Computed values

## a-InGaZnO4 functionalized with OH at 6.9 groups/nm², C atom (in C5H8InO3; bonded to H and 2 C) of the adsorbed product of the step O-In(acac)2* + H2O → O-In(OH)(acac)* + Hacac (earlier: In(acac)3 binds at O-H and loses acac as Hacac), coverage 0.86 per nm²
r2SCAN+rVV10 results
remark: one small patch, and a learned potential made the glass; the surface is metastable, as it has a lower form; the product may have lower forms
r(C-C): 1.40 angstrom
Δz above the uppermost heavy atom of the adsorbate-free surface: 2.5 angstrom